DD-PBE0 on HSE06 geometries predicts that a lutetium-for-hafnium substitution in monoclinic HfO2 (P21/c, #14) (charge 0, spin 1/2, about C1 symmetry, nucleus: Hf with 7 O at 2.04 to 2.22 Å, 2.21 Å from the atom with the most spin) (remark: a lower, rearranged state exists; the isotropic part lacks core polarization) has an isotropic ¹⁷⁷Hf hyperfine coupling a of -14.3 MHz and an axial ¹⁷⁷Hf hyperfine coupling b (A∥ = a + 2b) of -0.66 MHz.
PBEsol predicts that the band of the O-H stretch of hydrogen-bonded OH bonded to Si (the higher in wavenumber of 2 such; one mode per cell) at the reacting site after the step Ge-O-H* + HfCl4 → Ge-O-HfCl3* + HCl (earlier: GeCl4 binds at O-H and loses Cl as HCl, then H2O replaces the grafted group's Cl with OH, releasing HCl (three times)) on α-cristobalite SiO2(101) slab bearing 4.9 single silanols (≡Si-OH) per square nanometer of surface (lateral cell size 1.6 nm²) (remark: not checked against measurements; the product may have lower forms; rough, from few k-points) has an infrared intensity (per cell, summed over both in-plane directions) of 510 km/mol.
HSE06 on r2SCAN geometries gives a Zn atom (bonded to 4 O at 1.94 to 2.10 Å) (the higher in coupling of 2 such) in amorphous In-Zn oxide (In:Zn = 1:3) (defect-free, quenched sample 5) (remark: such values missed their lab check; a learned potential made the glass) a quadrupole coupling C_Q of ⁶⁷Zn of -20.4 MHz.
r2SCAN+rVV10 predicts that the reaction WF4* → WF3* + F* (further dissociation; following WF6 → WF5* + F* and then WF5* → WF4* + F*; the grafted W is bonded to five Co of the surface) on unpassivated Co(0001) surface (0.84 nm² slab cell) has a W-F distance at the transition state (a bond that the reaction breaks) of 2.81 Å and a lower bound on the transition state's imaginary frequency of 39 cm-1.
a mean-field microkinetic model on optB88-vdW//rev-vdW-DF2 (worse than guessing on published processes) predicts that thermal ALD of CoSi2 on Co/Si-terminated CoSi2(110) from Co(acac)3, then SiCl4, then H2 (doses: 10 Pa for 2 s then 100 Pa for 10 s then 100 Pa for 10 s, with 5 s purges, acac: acetylacetonate) (remark: this model missed its lab check; the model has no sink for the precursor's carbon, so any that stays limits growth; some by-products' volatility is assumed; saturation is unsure, as dense layers rebuild the surface; no growth of CoSi2, with solid C favoured; that may be false, as this functional puts deposition too far uphill) has a net Co growth per cycle (200 °C) of 0.00 atoms/nm² and a net Si growth per cycle (200 °C) of 0.0073 atoms/nm².
DD-r2SCAN predicts that a carbon-for-oxygen substitution neighboring interstitial hydrogen in sapphire (Al2O3) (M_tot = 0 μ_B at q = +1, M_tot = 1 μ_B at q = 0) (remark: a lower electronic state was found; one vibration describes it poorly; such values missed their lab check) has a Huang Rhys factor (charge +1, from the geometry of charge 0) of 27, an effective phonon energy (charge +1, along the +1/0 configuration coordinate) of 70 meV, a Huang Rhys factor (charge 0, from the geometry of charge +1) of 81, an effective phonon energy (charge 0, along the +1/0 configuration coordinate) of 62 meV and an emission width at 0 K (electron capture at charge +1) of 1.10 eV.
r2SCAN gives an indium-for-tantalum substitution in N5Ta4 (I4/m, #87) (chemical potentials bounded by the elemental phases or spontaneous vacancy formation, competing compounds not considered) (remark: not checked against measurements) a solution energy (Ta-rich, In from bulk In) of 4.25 eV and a solution energy (N-rich, In from bulk In) of 2.29 eV.
r2SCAN+rVV10 predicts that Pb single atom + V_S(top) + V_S(bottom), nearest pair, in free-standing 1T-HfS2 monolayer (relaxed adsorption geometry) (remark: this method missed its lab check) has a distance from the sheet's mid-plane of 2.62 Å.
HSE06 gives hydrogen interstitial (H_i) in amorphous Sn-Zn oxide with Sn:Zn = 1:1 (average over samples) (remark: a learned potential made the glass; not checked against measurements; the RPA puts such levels lower in energy) a transition level below conduction band (+1/-1, between each charge's most stable site, counting only the hydride at -1) of -1.06 eV.
r2SCAN-D4//ωB97X-D3(BJ) predicts that the gas-phase dissociative electron attachment e⁻ + Mn(OH)(acac) → Mn(acac) + OH⁻ (acac: acetylacetonato) (remark: not checked against measurements) has a thermochemical threshold energy at 0 K of 2.62 eV.
optB88-vdW//rev-vdW-DF2 gives H2* on Al/Rh-terminated RhAl(110) precovered with 4.9 I*/nm² (simulation cell of 1.01 nm² in the surface plane) (remark: the same calculation in rev-vdW-DF2 missed its lab check on clean surfaces) an adsorption energy (negative if bound) of -0.10 eV.
rev-vdW-DF2 predicts that an ordered monolayer of the phosphonic acid C6H6F9O3P (R-PO(OH)2 → RPO3H* + ½ H2, R = 1H,1H,2H,2H-perfluorohexyl) on bare Al(111) (2.42 molecules per nm², 1 per cell) has a number of gauche bonds in the tails of 0 per cell, a mean number of bonds to the surface of 2 per molecule and a mean bond length from the molecule's O to the surface's Al of 1.90 Å.
r2SCAN gives a silver-for-zinc substitution neighboring an aluminum-for-zinc substitution in zincite (OZn) (charge +1, C1 symmetry, local vibrational mode: the 7th highest of 8, in a phonon gap) (remark: its lab check passed, but had no case like this) a harmonic wavenumber of 309 cm-1.
rev-vdW-DF2//r2SCAN+rVV10 gives Ti(NMe2)4 adsorbed on fluorinated β-Ga2O3(010), with 2.9 terminal F and 8.7 bridging F per nm² (non-dissociative adsorption, θ = 0.73 nm⁻²) (remark: not checked against measurements; the surface is metastable, as it has a lower form) an adsorption energy (negative if bound) of -3.05 eV.
harmonic transition-state theory on RPBE//rev-vdW-DF2 gives the reaction Al(iPr-amd)I2* → AlI2* + iPr-amd* on Al-terminated Ni2Al3(10-11) (iPr-amd: N,N'-diisopropylacetamidinate) (remark: the barrier may be far too high, as the path may not begin at the reactant's lowest pose; only an estimate, as no saddle converged) a log10 of the backward rate constant in s⁻¹ (300 °C, per site at unit coverages) of -4.5 and a log10 of the reaction probability per collision from the gas (300 °C) of -15.7.
RPBE predicts that a vacant O site near the amorphous SiO2/monolayer MoS2 interface (3.2 Å into the amorphous SiO2 from interface 1, total charge 0, reaction: Si-Si + H2 → Si-H + H-Si) (remark: one path at one site in one model; may include a change elsewhere in the stack; not checked against measurements) has a forward barrier of 2.37 eV, a reverse barrier of 2.90 eV and a reaction energy (final less initial state) of -0.52 eV.